When Ba1 O6 Sr1 Ti1 Zr1 in F-43m is calculated with r²SCAN, the GH is 104.7 GPa, the Young's modulus E in the Hill approximation is 261.9 GPa, the maximum zone-centre vibrational frequency of the computational cell is 814.2 cm-1, the ν_VRH is 0.250, the isotropic aggregate VP is 7.425 km/s and the polycrystalline shear wave velocity is 4.285 km/s.